First-principles data

Compound, Symmetry, Functional, Result
KAsF6, P-31c, DFT-HSE06, calculated band gap 8.45 eV
BaPtSn2Bi, I4mm, DFT-r2SCAN, V/N 28.6 Å^3/atom